Computed values

formula, symmetry, system, method, remark, result
bare (110) face of W, -, "one impact of a neutral 25 eV Ne atom, target at 0 K, bombarded at normal incidence, line of incidence 0.87 Å from W in the surface plane and 0.84 Å from W 2.1 Å beneath it, depth zero at the highest host atom, negative on the vacuum side", r2SCAN molecular dynamics, "one trajectory, not a mean", potential energy change ΔV at 25.1 fs along the trajectory 8.15 eV; potential energy change ΔV at 30.9 fs along the trajectory 6.45 eV; potential energy change ΔV at 41.6 fs along the trajectory 2.89 eV; potential energy change ΔV at 51.4 fs along the trajectory 3.17 eV; potential energy change ΔV at 56.3 fs along the trajectory 3.59 eV; potential energy change ΔV at 65.9 fs along the trajectory 3.83 eV
tetragonal ruthenia, "P42/mnm, No. 136", "N_i diffusion, N replacing O at rest, the O atom kicked out, gas reference N2 at 1 bar, dilute, no compounds formed", r2SCAN+rVV10 + harmonic transition-state theory on rescaled r2SCAN geometries and vibrations, "not checked against measurements; run without spin, though r2SCAN would give the crystal moments", common logarithm of the permeability coefficient in atoms per metre per second at 100 °C -51.3; common logarithm of the permeability coefficient in atoms per metre per second at 400 °C -20.2; common logarithm of the permeability coefficient in atoms per metre per second at 800 °C -5.7
substoichiometric polar Pca2_1 Hf0.5Zr0.5O2 with uncompensated oxygen vacancies occupying 3.12% of the O sublattice, -, "(111) film, 0% biaxial strain, Hf16Zr16O62 SQS cell, homogeneous polarization switching via the tetragonal phase", HSE06 on r2SCAN+rVV10 geometries, not checked against measurements, "energy barrier to polarisation reversal, ΔE_b 61.3 meV per formula unit"
amorphous oxide of In and Zn in the atomic ratio 2:1, -, "O atom (bonded to 3 In at 2.10 to 2.15 Å), pristine structure from quench run 5", DFT-r2SCAN, such values missed their lab check; a learned potential made the glass, ¹⁷O NMR quadrupolar coupling parameter C_Q 3.25 MHz; EFG asymmetry parameter η 0.48
rhombohedral lithium metaniobate, "R3c, No. 161", "LiNbO3-type phase, biaxial tension in (11-20), ε_xx = ε_yy, σ_zz = 0, z normal to the plane", DFT-PBEsol, -, average biaxial true stress at 0.8% equibiaxial strain 1.86 GPa; average biaxial true stress at 2% equibiaxial strain 4.48 GPa; average biaxial true stress at 4% equibiaxial strain 8.15 GPa; average biaxial true stress at 6% equibiaxial strain 10.6 GPa
molybdenum, "Im-3m, No. 229", "ordered substitutional alloy with Si occupying 1/16 of the Mo sites, neutral Mo15Si supercell, space group Pm-3m, uniaxial tension along [100], transverse stresses relaxed", RPBE, -, tensile stress (true) at 12.5% extension 22.8 GPa; tensile stress (true) at 13.8% extension 22.6 GPa; tensile stress (true) at 15% extension 21.7 GPa
(0001)-oriented beta-Si3N4 with surface concentrations of 6.0 NH2/nm2 and 6.0 NH/nm2, -, "reaction N-H* + SiMe4 → N-SiMe3* + CH4 (first ligand exchange), periodic cell with a 1.50 nm² cross section", r2SCAN+rVV10, -, "highest occupied orbital energy E_HOMO of the reacted slab (vacuum level at zero, any gaseous product desorbed) -4.43 eV; slab ε_LUMO referenced to the vacuum level (after the step, any evolved gas removed) -0.64 eV; post-step minus pre-step surface dipole moment per cell (outward positive, any released gas excluded) -0.15 e Å"
HfZrO4, Pc, "Sc on Hf's site, polar orthorhombic phase, Hf and Zr in alternate (001) planes, charge 0, spin 1/2, about C1 symmetry, nucleus: Hf with 7 O at 2.03 to 2.25 Å, 2.25 Å from the atom with the most spin", DD-PBE0 on HSE06 geometries, "a lower, rearranged state exists", site spin magnetisation (Voronoi-cell integration) -0.012 electrons
a-InGaZnO4 model prepared by cooling at 3 K/ps, -, "O atom (bonded to 2 In, 1 Ga and 1 Zn; 2.70 Å from the defect) at an O vacancy with one H 2.4 Å away (charge -1; as H on metal; the missing O was bonded to 2 Ga and 1 Zn; the metals nearest to the vacant site are Zn at 1.4 Å, Ga at 1.4 Å, Ga at 2.0 Å, Zn at 3.4 Å and Zn at 3.7 Å)", HSE06 on r2SCAN geometries, "such values missed their lab check; a learned potential made the glass; it may ionize in a larger cell; metals trap two of the electrons, and in HSE06 such forms are almost never as stable as charge +1", ¹⁷O NMR quadrupolar coupling parameter C_Q 2.66 MHz
entrance-channel complex of the gas-phase RhCl3 + Si2H6 → Rh(SiH3)2Cl3 oxidative addition, -, spin multiplicity 1, r2SCAN-D4//ωB97X-D3(BJ), not checked against measurements; a ground state's spin is unsure, "H_rel (298 K, separated reactants as zero) -92.2 kJ mol⁻¹"
"amorphous mixed oxide of indium, gallium and zinc in the atomic proportions 1:3:2", -, "Zn atom (bonded to 4 O; 3.88 Å from the defect) at an O vacancy (charge 0; the missing O was bonded to 1 In, 2 Ga and 1 Zn; nearest metals In at 1.6 Å, Ga at 2.0 Å, Zn at 2.1 Å, Ga at 2.2 Å and Zn at 3.6 Å)", HSE06 on r2SCAN geometries, such values missed their lab check; a learned potential made the glass, electric quadrupole interaction constant C_Q(⁶⁷Zn) -19.3 MHz
the reaction Rh(cyclo[CCHCHCHCH])(CO)2* → Rh(CO)2* + cyclo[CCHCHCHCH]* on Si-terminated MnP-type RhSi(011) (axes b < a < c), -, -, harmonic transition-state theory on optB88-vdW//rev-vdW-DF2, "the same calculation in rev-vdW-DF2 missed its lab check on barriers; an adsorbate's ring lies on the surface, and has nearly left its metal", lg(k_fwd/s⁻¹) at 200 °C 7.0; lg(k_fwd/s⁻¹) at 300 °C 8.1; lg(k_fwd/s⁻¹) at 400 °C 8.8
reaction SiF3(SiH2F) + H2O2 → SiF3(OSiH2F) + H2O in aqueous solution, -, "in pure water, 1 M undissociated molecules, continuum solvation only", DLPNO-CCSD(T)/CBS//B3LYP-D4 plus ωB97M-V/SMD solvation, checked against only a few measurements, G(products) − G(reactants) at 25 °C -589.9 kJ mol⁻¹
monoclinic ScAl7N8 (scandium aluminum nitride), "Cm, No. 8", "Ar in an interstitial position, alloy with an ordered atomic arrangement", DFT-r2SCAN, the guest may have taken a host atom's site, "shortest Ar–Al separation, defect charge +3 2.39 Å; shortest Ar–Al separation, defect charge +2 2.39 Å"
"amorphous mixed oxide of indium, gallium and zinc in the atomic proportions 3:1:1", -, "Ga atom (bonded to 5 O at 1.88 to 2.06 Å), pristine structure from quench run 5", HSE06 on r2SCAN geometries, such values missed their lab check; a learned potential made the glass, NQCC C_Q for Ga-71 -13.0 MHz
transition state of the gas-phase ligand exchange Hf(N(CH3)2)4 + Si2H6 → HfH(N(CH3)2)3 + CH3N(CH3)SiH2SiH3, -, on the S = 0 spin surface, ωB97X-D3(BJ), -, forming Si–N bond length 1.97 Å; BO_Mayer(Si–N) of the forming bond 0.65
amorphous In-Ga-Zn oxide (In:Ga:Zn = 1:3:6), -, "O atom (bonded to 4 Zn; 2.92 Å from the defect) at an O vacancy holding two H (charge +2; as one H on metal and a hydroxyl; the missing O was bonded to 2 Ga and 1 Zn; nearest metals Ga at 1.8 Å, Ga at 1.9 Å, Zn at 2.6 Å, Zn at 3.2 Å and Ga at 3.4 Å)", LAK on r2SCAN geometries, "such values missed their lab check; a learned potential made the glass; the sign means little, as η is near 1", ¹⁷O NMR quadrupolar coupling parameter C_Q 2.17 MHz
gas-phase reaction Rh2Cl2(PF3)4 → Rh2Cl2(PF3)3 + PF3, -, -, a collision-limit estimate on ωB97M(2)//PBE0-D3(BJ) with Lindemann falloff, not checked against measurements, decadic logarithm of the maximum rate coefficient in s⁻¹ at 300 °C in 100 Pa of N2 -1.3
trigonal ditantalum carbide, "P-3m1, No. 164", "Ir diffusing by the vacancy mechanism, on the Ta sublattice, in a pair with one Ta vacancy", DFT-r2SCAN, -, net Bader charge of the Ir atom in the transition state -0.93 e; Ir magnetic moment at the saddle point 0 Bohr magnetons; transition-state relaxation volume -8.2 Å3; closest Ir-C contact in the saddle-point configuration 2.13 Å
"amorphous mixed oxide of indium, gallium and zinc in the atomic proportions 1:2:1", -, "O atom (neighbours Ga at 1.86 Å (which has 5 O), Ga at 1.87 Å (4 O), Zn at 1.92 Å (4 O); 3.73 Å from the defect) at interstitial H (charge -1; as H on metal; nearest metals Zn at 1.6 Å, Ga at 1.9 Å, Ga at 3.0 Å, Ga at 3.1 Å and Ga at 3.2 Å)", r2SCAN ΔSCF, "not checked against measurements; a learned potential made the glass; usually not the lowest form at this charge; without the cell's charged background, about 0.2 eV higher per unit of positive charge", ΔBE(O 1s) relative to the O mean in the defect-free film -0.49 eV
α-cristobalite SiO2(101) with 4.9 single silanols per nm², -, "gain peak (mostly the symmetric C-H stretch of CH3 bonded to N) in the infrared difference spectrum (after less before, reacting groups only, field normal to the surface, 20 cm-1 line width) of the step O-HfCl3* + Me2NNH2 → O-HfCl2(NHNMe2)* + HCl (earlier: HfCl4 binds at O-H and loses Cl as HCl), 1.6 nm² cell", r2SCAN+rVV10, such values missed their lab check in r2SCAN+rVV10; the product may have lower forms, vibrational frequency in the harmonic approximation 2994 cm⁻¹
"(-111) surface of monoclinic HfO2, originally clean, then Br-substituted (O replaced by 2 Br, 0.8 per nm²)", -, "recoil ejection of HfBr from the surface, outward-normal kick to the whole HfBr group incl. shared ligands, 6 Hf-O and 1 Br-Hf bonds to the surface, Hf 2.67 Å below the highest atom, 1.31 nm² cell, 0 K", DFT-r2SCAN, -, "mean length of its Hf-O bonds to the surface before the kick 2.12 Å; bond length d_Br–Hf to the substrate before the impulse 2.71 Å; d(Hf-Br) within the group, prior to the kick 2.85 Å; Q_Bader(group) before recoil 1.92 e; pre-recoil Bader charge Q_B of the Hf that receives the kick 2.58 e; mean Bader charge ⟨q_Hf⟩ of its bonding partners before the recoil 2.58 e"
amorphous oxide of Ga and Zn in the atomic ratio 5:1, -, "O atom (bonded to 2 Ga and 1 Zn; 3.04 Å from the defect) at an O vacancy holding two H (charge +2; as one H on metal and a hydroxyl; the missing O was bonded to 3 Ga; nearest metals Ga at 1.8 Å, Ga at 2.0 Å, Ga at 2.2 Å, Ga at 3.1 Å and Zn at 3.6 Å)", LAK on r2SCAN geometries, such values missed their lab check; a learned potential made the glass, ¹⁷O NMR quadrupolar coupling parameter C_Q 5.63 MHz
oxygen vacancy near the interface between amorphous Al2O3 and SnO(001), -, "7.6 Å into the SnO from interface 1, total charge 0, reaction: the O vacancy + H2 → 2 H on its cations", r2SCAN+rVV10, "one path at one site in one model; only H's modes are counted, with one too many at the saddle; not checked against measurements", "forward-barrier shift from zero-point motion with hydrogen -0.028 eV; zero-point energy correction to the forward activation energy, with deuterium -0.020 eV; zero-point energy correction to the reverse barrier for hydrogen 0.059 eV; ZPE(transition state) − ZPE(final state) for deuterium 0.042 eV; zero-point energy correction to the reaction energy, with hydrogen -0.087 eV; change in reaction energy due to zero-point energy, deuterated -0.062 eV"
"Al(C2H5)3 adsorbed on the C2H5-precovered (4.0 nm⁻²), Al/Rh-terminated RhAl(110) surface", -, simulation cell of 1.01 nm² in the surface plane, optB88-vdW//rev-vdW-DF2, the same calculation in rev-vdW-DF2 missed its lab check on clean surfaces; it may split as it lands, adsorption energy (negative values indicate binding) -1.16 eV; ΔE_ads relative to the clean surface (positive = weaker adsorption) 0.56 eV
fcc Au Σ7 (321)[-111] symmetric tilt GB with Pb substituted for Au, -, "0.32 nm² of boundary per Pb atom, tensile test along the boundary normal at T = 0 K, in-plane lattice constants held fixed, 44-site bicrystal, shortest in-plane dimension 5.1 Å, boundary separation 12 Å", DFT-PBEsol, "not checked against measurements; the boundary with Pb gave way in part first, so it may depend much on the loading steps", change in ideal tensile strength (ITS) with respect to the undoped grain boundary -23.2 %
reaction Ru(hfac)2(CO)2* → Ru(hfac)(CO)2* + hfac* on Ru(0001) precovered with 0.6 hfac per nm², -, "1.59 nm² cell, hfac: hexafluoroacetylacetonate", optB88-vdW//rev-vdW-DF2, the same calculation in rev-vdW-DF2 missed its lab check on clean surfaces' barriers; an adsorbed state may be short-lived; DFT didn't follow the whole path, activation barrier relative to the adsorbed reactant 1.16 eV
4H-carborundum, -, "B–Mg defect pair (B_Si–Mg_Si), 4H polytype, q = +1, S = 1, Si(k)–Si(k) sites, near-C1 symmetry", DFT-HSE06, such values missed their lab check; not corrected for spin contamination, spin-spin contribution to the zero-field splitting D 1655 MHz; absolute value of the rhombic ZFS parameter E (spin-spin part) 219 MHz
cubic yttrium sesquioxide, -, "Ca–N defect pair (Ca_Y–N_O), lowest-energy configuration for each charge state", DFT-HSE06, the supercell may bias an open shell's anisotropy; its two charges lie on unlike sites or axes; not checked against measurements, "defect level E(+1/-1) − E_v, hydrostatic strain with ΔV/V₀ = -1.5% 2.172 eV; defect level E(+1/-1) − E_v, hydrostatic strain with ΔV/V₀ = +1.5% 2.144 eV; E_v-referenced +1/-1 charge-state transition energy at -2% biaxial strain in the (001) plane, most favourable orientation 2.252 eV; E_v-referenced +1/-1 charge-state transition energy at +2% biaxial strain in the (001) plane, most favourable orientation 2.140 eV; Fermi level above E_V at which the stable charge state changes between +1 and -1, for the lowest-energy defect orientation at -1% strain under uniaxial stress along [110] 2.193 eV; Fermi level above E_V at which the stable charge state changes between +1 and -1, for the lowest-energy defect orientation at +1% strain under uniaxial stress along [110] 2.153 eV"
an O vacancy near the interface of SiO2 on the polar faces of 4H-SiC (model 3), -, "5.2 Å into the amorphous SiO2 from interface 2, the C face, (000-1), of 4H-SiC against SiO2, at a site bonded to 2 Si", TASK, one site in one model; one charge is only metastable; the same calculation in HSE06 missed its lab check, +1/0 trap level above the valence band edge of 4H-SiC -0.13 eV
amorphous oxide of In and Ga in the atomic ratio 1:5, -, "O atom (bonded to 3 Ga; 3.27 Å from the defect) at interstitial H (charge +1; as a hydroxyl; nearest metals Ga at 2.4 Å, Ga at 2.5 Å, Ga at 2.7 Å, Ga at 2.7 Å and In at 3.5 Å)", DFT-r2SCAN, such values missed their lab check; a learned potential made the glass; includes a lasting rearrangement of the glass, ¹⁷O NMR quadrupolar coupling parameter C_Q 4.86 MHz; EFG asymmetry parameter η 0.47
wurtzite ZnO, P63mc, "In on Zn's site next to Na on Zn's site, charge 0, Cs symmetry, atom: the defect's Na, with 4 O as neighbours", DFT-r2SCAN, -, highest single-atom vibrational wavenumber with all other atoms frozen 309 cm⁻¹; middle principal Einstein frequency of the atom with the rest of the lattice held fixed 299 cm⁻¹; single-atom vibrational frequency in the softest direction with all other atoms frozen 260 cm⁻¹